Simulation summary

- orthorhombic Ag₃Bi (No. 59): r2SCAN mass per unit volume 10.71 g cm⁻³, average nearest-neighbor distance 2.930 Å, lattice constant a 4.780 Å, lattice constant b 6.042 Å, c 5.719 Å, ⟨dNN⟩ (Bi site, 12-fold coordination) 3.135 Å
- Y6Mg2AlIn3 (I4mm): r2SCAN mass per unit volume 5.032 g cm⁻³, average nearest-neighbor distance 3.218 Å, lattice constant a 5.311 Å, c 22.31 Å, ⟨dNN⟩ (Mg site, 8-fold coordination) 3.257 Å
- VSn3 (I4/mmm): r2SCAN (remark: doubtful) mass per unit volume 7.277 g cm⁻³
- tetragonal ordered InSb₀.₅P₀.₅ (No. 115): r2SCAN mass per unit volume 5.251 g cm⁻³, average nearest-neighbor distance 2.656 Å, lattice constant a 4.403 Å, c 6.236 Å, ⟨dNN⟩ (P site, 4-fold coordination) 2.612 Å
- orthorhombic Ta₂V₂CN (No. 44): r2SCAN mass per unit volume 10.86 g cm⁻³, average nearest-neighbor distance 1.998 Å, lattice constant a 4.165 Å, lattice constant b 4.268 Å, c 8.428 Å, ⟨dNN⟩ (V site, 3-fold coordination) 2.061 Å
- HfNiGe2 (P4/nmm): r2SCAN mass per unit volume 10.06 g cm⁻³, average nearest-neighbor distance 2.555 Å, lattice constant a 3.797 Å, c 8.761 Å, ⟨dNN⟩ (Ni site, 4-fold coordination) 2.366 Å
- monoclinic ordered Mg₁.₅Zn₀.₅GeO₄ (No. 8): r2SCAN mass per unit volume 5.171 g cm⁻³, average nearest-neighbor distance 1.928 Å, lattice constant a 9.599 Å, lattice constant b 2.859 Å, c 9.632 Å, conventional unit-cell parameter β 90.11 degrees
- BaIrCl6 (R-3m): r2SCAN mass per unit volume 4.386 g cm⁻³, average nearest-neighbor distance 2.442 Å, lattice constant a 9.340 Å, c 8.151 Å, d_avg (Cl site to first-shell neighbours) 2.322 Å